First-principles data

| Crystal | Symmetry | observed | Method | Remark | Magnetic moment [μB per atom] |
|---|---|---|---|---|---|
| ordered Hg0.5Cd0.5SiAs2 | #7 | - | DFT-r2SCAN | - | 0.00 |
| Nb3S4 | #176 | - | DFT-r2SCAN | - | 0.00 |
| Zr3N4 | #139 | - | DFT-r2SCAN | - | 0.00 |
| Ni9SiB2 | #62 | - | DFT-r2SCAN | - | 0.00 |
| Ti2MnLaO6 | #31 | - | DFT-r2SCAN | - | 0.10 |
| Mo8AuCo7Sr16O48 | #2 | - | r2SCAN+U | the magnetic order is undecided | 0.10 |
| TiO2 | #92 | - | DFT-r2SCAN | - | 0.00 |
| AlMnCu2 Heusler alloy | - | saturation moment per atom 1.03 μB (L21, spontaneous magnetisation at 4.2 or 5 K) | DFT-PBEsol | - | 0.85 |
| Nb6Ta7Te26 | #40 | - | r2SCAN+rVV10 | the magnetic order is undecided | 0.13 |
| BaLa9Ge2S8 | Pmma | - | DFT-r2SCAN | - | 0.00 |
| Sr9O6N2 | P-31m | - | DFT-HSE06 | - | 0.00 |
| RuAc5S4 | #87 | - | DFT-r2SCAN | - | 0.00 |
| Al2SrTe4 | #97 | - | DFT-r2SCAN | - | 0.00 |
| SiNH | #160 | - | r2SCAN+rVV10 | - | 0.00 |
| SnW3V2 | #139 | - | DFT-r2SCAN | - | 0.00 |
| Ba7Ca8NiO32 | #1 | - | DFT-r2SCAN | - | 0.00 |
| La2SbF3 | #164 | - | r2SCAN+rVV10 | - | 0.00 |
| Cu2WTe4 | I-42m | - | DFT-r2SCAN | - | 0.00 |
| YTe3 | #63 | - | r2SCAN+D4 | - | 0.00 |
| Hf5Pd25Te8 | I4/m | - | DFT-r2SCAN | - | 0.00 |
| CuGa2O4H | #31 | - | r2SCAN+D4 | - | 0.00 |
| LiV2Mo2O12As | #14 | - | r2SCAN+rVV10 | - | 0.00 |
| LaNb3O9 | Pnma | - | DFT-r2SCAN | - | 0.00 |
| GaLuSr2Se5 | #36 | - | DFT-r2SCAN | - | 0.00 |